{"compound": "CsKPbBr4", "space_group": "I4mm", "method": "r2SCAN+rVV10", "electron density-of-states effective mass [m0]": 0.93, "Nc at 300 K [per cm³]": 2.3e+19, "E_CB2 − E_CB1 [eV]": 0.00, "mh* [m0]": 0.37, "density-of-states mass md* for holes [m0]": 1.1, "effective density of states for holes at T = 300 K [per cm³]": 2.8e+19}
{"compound": "BaBr4", "space_group": "P-1", "method": "r2SCAN+rVV10", "electron density-of-states effective mass [m0]": 6.9, "Nc at 300 K [per cm³]": 4.6e+20, "E_CB2 − E_CB1 [eV]": 0.01, "mh* [m0]": 1.7, "density-of-states mass md* for holes [m0]": 2.4, "effective density of states for holes at T = 300 K [per cm³]": 9.6e+19}